First-principles data

Q: What does r²SCAN give for lithium calcium aluminum germanide (LiCa2AlGe2) [P3m1]?
A: The formation energy from the elements is -0.54 eV/atom.

Task: estimate the r2SCAN+rVV10 result for cadmium platinum oxide (CdPt3O6) [Cmmm].
Answer: calculated band gap Eg 0.46 eV

Task: estimate the r2SCAN+U+rVV10 result for rubidium nickel tungsten chloride (RbNiWCl6) [Pmma].
Answer: maximum local moment m_max 1.94 μB and saturation magnetization 0.23 T

Q: What does r2SCAN+rVV10 give for MgCl2·H2O [Pnma]?
A: The total magnetic moment per atom is 0.00 μB/atom.